amorphous Al2O3 with a surface OH density of 7.2 nm⁻², surface Al atom (bonded to 5 O, and to O of the adsorbate; 2.0 Å below the adsorbate-free surface's top heavy atom) beside intact adsorbed BuOH, surface coverage 0.90 nm⁻² by HSE06 ΔSCF on r2SCAN+rVV10 geometries (remark: one small patch, and a learned potential made the glass; the surface is metastable, as it has a lower form; its calibration, in a metal, may not carry over) => Al 2p3/2 binding energy (referenced to the vacuum level of the adsorbate-free surface, calibrated to one measured line) 79.94 eV